AuNb2Te4 (P3m1) was studied in r²SCAN+rVV10, where its wavelength (dip in reflectance) equals 450 nm and its reflectance (dip in reflectance) equals 38 %.
Within r²SCAN+rVV10, La3GaN (lanthanum gallium nitride) (Imma, No. 74) is found to have a wavelength (dip in reflectance) of 520 nm and a reflectance (dip in reflectance) of 50 %.
YPtIn (P-62m) was studied in DFT (r2SCAN), where its wavelength (dip in reflectance) equals 410 nm and its reflectance (dip in reflectance) equals 42 %.
Within DFT (r2SCAN), Mg6PdSn2 (P-62m) is found to have a wavelength (dip in reflectance) of 470 nm and a reflectance (dip in reflectance) of 64 %.
Y3Ru2 intermetallic (I4/mmm, No. 139) was studied in r²SCAN+rVV10, where its wavelength (dip in reflectance) equals 440 nm and its reflectance (dip in reflectance) equals 41 %.
Within DFT (r2SCAN), Ca2MgPt2In3 (Cm) is found to have a wavelength (dip in reflectance) of 560 nm and a reflectance (dip in reflectance) of 47 %.
Within DFT (r2SCAN), PrRuSi (P4/nmm) is found to have a wavelength (dip in reflectance) of 650 nm and a reflectance (dip in reflectance) of 41 %.
Within DFT (r2SCAN), Mn2Pt5Cu (I4/mmm) is found to have a wavelength (dip in reflectance) of 480 nm and a reflectance (dip in reflectance) of 57 %.
Sr2MgAu4Ge3 (strontium magnesium gold germanide) (P-4m2, No. 115) was studied in DFT (r2SCAN), where its wavelength (dip in reflectance) equals 430 nm and its reflectance (dip in reflectance) equals 46 %.
Within DFT (r2SCAN), CaRhIr2B2 (calcium rhodium iridium boride) (Cmmm, No. 65) is found to have a wavelength (dip in reflectance) of 720 nm and a reflectance (dip in reflectance) of 42 %.
CrS2 (chromium disulfide) (Fd-3m, No. 227) was studied in DFT (r2SCAN), where its wavelength (dip in reflectance) equals 660 nm and its reflectance (dip in reflectance) equals 23 %.
Hf2NiPt5 (Pbam) was studied in DFT (r2SCAN), where its wavelength (dip in reflectance) equals 520 nm and its reflectance (dip in reflectance) equals 55 %.
KHg2 intermetallic (Imma, No. 74) was studied in DFT (r2SCAN), where its wavelength (dip in reflectance) equals 570 nm and its reflectance (dip in reflectance) equals 21 %.
Within DFT (r2SCAN), WRh2Zn intermetallic (P4/mmm, No. 123) is found to have a wavelength (dip in reflectance) of 520 nm and a reflectance (dip in reflectance) of 55 %.
Ti4NbIr3 intermetallic (Pmmm, No. 47) was studied in DFT (r2SCAN), where its wavelength (dip in reflectance) equals 400 nm and its reflectance (dip in reflectance) equals 50 %.
Within DFT (r2SCAN), Fe3Co2 intermetallic (P4/mmm, No. 123) is found to have a wavelength (dip in reflectance) of 490 nm and a reflectance (dip in reflectance) of 51 %.
Within DFT (r2SCAN), Y2Cu4Zn3Al (P-4m2) is found to have a wavelength (dip in reflectance) of 410 nm and a reflectance (dip in reflectance) of 38 %.
Within r²SCAN+rVV10, La3RuBi (P63/mmc) is found to have a wavelength (dip in reflectance) of 480 nm and a reflectance (dip in reflectance) of 48 %.
Within DFT (r2SCAN), CaNi2Zn4 intermetallic (I4/mmm, No. 139) is found to have a wavelength (dip in reflectance) of 530 nm and a reflectance (dip in reflectance) of 43 %.
Within DFT (r2SCAN), ScFe4Zn8 intermetallic (I4/mmm, No. 139) is found to have a wavelength (dip in reflectance) of 650 nm and a reflectance (dip in reflectance) of 52 %.
Within DFT (r2SCAN), CrCoAl5 intermetallic (P4/mmm, No. 123) is found to have a wavelength (dip in reflectance) of 550 nm and a reflectance (dip in reflectance) of 46 %.
Within DFT (r2SCAN), SrCa2Pd (Pnma) is found to have a wavelength (dip in reflectance) of 410 nm and a reflectance (dip in reflectance) of 34 %.
Within DFT (r2SCAN), Ta3Zn intermetallic (P4/mmm, No. 123) is found to have a wavelength (dip in reflectance) of 440 nm and a reflectance (dip in reflectance) of 51 %.
Cu4TeSeS2 (I-4) was studied in DFT (r2SCAN), where its wavelength (dip in reflectance) equals 480 nm and its reflectance (dip in reflectance) equals 8 %.